Calculated properties

We ran transition-state theory on HSE06-D3(BJ)//r2SCAN+rVV10 on the reaction O-[C4H12NSi]* + HfCp(NMe2)3 → O-Hf(C5H5)(NMe2)2* + [C4H12NSi]NMe2 (HfCp(NMe2)3 = (cyclopentadienyl)tris(dimethylamido)hafnium) at a full inhibitor layer of bis(dimethylamino)dimethylsilane (bound by SiMe2(NMe2)2 + H* → SiC4H12N* + C2H7N; 2.1 per nm²), less one molecule per cell, on amorphous SiO2 with 4.1 OH per nm² (1.45 nm² cell, gas at 10 Pa) (remark: not checked against measurements; one patch of a glass that a learned potential made; the reference layer relaxed to a lower form; the slab has a lower form; with estimated vibrations) and found that its log10 of net reaction events per site per second at 150 °C, disregarding competing reactions is -19.8, its log10 of net reaction events per site per second at 250 °C, disregarding competing reactions is -16.6 and its log10 of net reaction events per site per second at 350 °C, disregarding competing reactions is -14.4.